According to r2SCAN, tetragonal Ag₂MgGeTe₄(103) surface (space group I4̄) has a surface energy of 0.36 J/m2.
At the r2SCAN level, orthorhombic ZrPd₂Zn(100) surface (space group Pmmn) shows a surface energy of 1.57 J/m2.